DFT-LDA run on rhombohedral Zr2PdAl3 (R-3m, rhombohedral) finished: density of states within about 0.2 eV of the Fermi level = 1.025 states/eV per atom